DFT results

1. PdPtY₂ (space group Fm3̄m, #225): r²SCAN hyperbolic window width ΔE 0.00 eV, chroma √(a*² + b*²) 9, lightness L* 73, color coordinate a* 1, b* color value (+ yellow, − blue) 8, lowest principal plasma energy 6.05 eV
2. Cu₂MgY₂ (space group P4/mbm, #127): r²SCAN hyperbolic window width ΔE 0.00 eV, lightness L* 78, color coordinate a* 3, b* color value (+ yellow, − blue) 2, lowest principal plasma energy 3.93 eV, flat-surface absorptance averaged over the solar spectrum 35 %
3. AlFe₁₆Si₈Ti₇ (space group Fm3̄m, #225): r²SCAN hyperbolic window width ΔE 0.00 eV, chroma √(a*² + b*²) 5, lightness L* 77, color coordinate a* 1, b* color value (+ yellow, − blue) -5, lowest principal plasma energy 1.62 eV
4. NiAs-type nickel monoantimonide: r²SCAN hyperbolic window width ΔE 0.00 eV, chroma √(a*² + b*²) 20, lightness L* 79, color coordinate a* -1, b* color value (+ yellow, − blue) 20, lowest principal plasma energy 6.14 eV
5. Th2Pd2In (space group P4/mbm): r²SCAN hyperbolic window width ΔE 0.00 eV, chroma √(a*² + b*²) 6, lightness L* 78, color coordinate a* -1, b* color value (+ yellow, − blue) 6, lowest principal plasma energy 3.20 eV
6. BNi₄Y (space group P6/mmm, #191): r²SCAN hyperbolic window width ΔE 0.00 eV, chroma √(a*² + b*²) 4, lightness L* 83, color coordinate a* 0.00, b* color value (+ yellow, − blue) 4, lowest principal plasma energy 2.85 eV
7. Au₂P₂Sb (space group C2/m, #12): r²SCAN hyperbolic window width ΔE 0.00 eV, chroma √(a*² + b*²) 3, lightness L* 76, color coordinate a* 3, b* color value (+ yellow, − blue) 2, flat-surface absorptance averaged over the solar spectrum 49 %
8. Ag₁₂Al₂Cd₃Mg₃ (space group R3, #146): r²SCAN hyperbolic window width ΔE 0.00 eV, chroma √(a*² + b*²) 2, lightness L* 91, color coordinate a* -1, b* color value (+ yellow, − blue) 2, lowest principal plasma energy 4.23 eV